Computed values

r2SCAN+rVV10 run on slab model of the monoclinic Hf0.5Zr0.5O2 (-101) surface (P21/c, free-standing, 8 cation layers), 3 HF adsorbed on each side of the slab per 35 Å² cell, alternating Hf and Zr cation planes (remark: not checked against measurements) finished: mean bond length of OH bound to 3 cations (at the surface) = 2.25 Å, mean Bader charge of OH bound to 3 cations (at the surface) = -0.67 e, mean bond length of H2O bound to 1 cation (at the surface) = 2.23 Å, mean Bader charge of H2O bound to 1 cation (at the surface) = 0.05 e